| formula | theory | remark | n(1550 nm) |
|---|---|---|---|
| a-Ge44Sb22Se34 | r2SCAN with HSE06's shift | a learned potential made the glass | 4.352 |
| amorphous Ge31As14Se55 | r2SCAN with HSE06's shift | a learned potential made the glass | 2.866 |